First-principles data

Rh(100): SiHOC(CF3)(CHC(CF3)(O))* -> SiOC(CF3)(CHC(CF3)(O))* + H* | RPBE//rev-vdW-DF2 (remark: further bonds break past the saddle) | energy barrier for the surface reaction from the adsorbed initial state 0.43 eV
bond scission in IrH(PF3)4* to give IrH(PF3)3* and PF3* on Ir(111) with a pre-existing NH adlayer of density 5.6 nm⁻², 1.61 nm² surface supercell | rev-vdW-DF2 (remark: this method missed its lab check on clean surfaces' barriers; the layer has a lower arrangement that the search missed; the barrier may be too high, as the path starts above the reactants' lowest state; the layer rearranges into a higher form than its reference, and a lower one may exist; the search may have missed a lower arrangement of the layer; a lower path, on which other bonds change too, may exist; only an estimate, as no saddle converged) | energy barrier for the surface reaction from the adsorbed initial state 0.73 eV | apparent activation energy relative to the gas-phase reactant -0.04 eV
surface reaction HCOOH_ads → COOH_ads + H_ads on Ru(10-15) with 8.9 × 10¹⁴ cm⁻² of preadsorbed CO, 1.35 nm² surface supercell | RPBE//rev-vdW-DF2 (remark: the layer rearranges into a higher form than its reference, and a lower one may exist; the barrier may be too high, as the path starts above the reactants' lowest state; the search may have missed a lower arrangement of the layer; the reactant is unbound in this method, so this means little) | energy barrier for the surface reaction from the adsorbed initial state 0.62 eV
the reaction cyclo[CH(SiH3)CHCHCHCH]* → (Cp)* + SiH3* on Ni/Si-terminated NiSi(010) (axes b < a < c) | rev-vdW-DF2 (remark: this method missed its lab check) | energy barrier for the surface reaction from the adsorbed initial state 1.34 eV | apparent activation energy relative to the gas-phase reactant -1.34 eV
surface reaction MoOCl4_ads → MoCl4_ads + O_ads on Mo(321) with 7.2 × 10¹⁴ cm⁻² of preadsorbed CO, 1.11 nm² surface supercell | RPBE//rev-vdW-DF2 (remark: the layer rearranges into a higher form than its reference, and a lower one may exist; it may split as it lands; the saddle has no imaginary mode on a rigid slab; further bonds break past the saddle) | energy barrier for the surface reaction from the adsorbed initial state 0.22 eV
decomposition of adsorbed Al(Me-amd)(C2H5)2 to surface-bound Al(Me-amd)(C2H5) and C2H5 fragments over Al/Ru-terminated RuAl(110), Me-amd: N,N'-dimethylacetamidinate | optB88-vdW//rev-vdW-DF2 (remark: the same calculation in rev-vdW-DF2 missed its lab check) | energy barrier for the surface reaction from the adsorbed initial state 0.42 eV | apparent activation energy relative to the gas-phase reactant -1.89 eV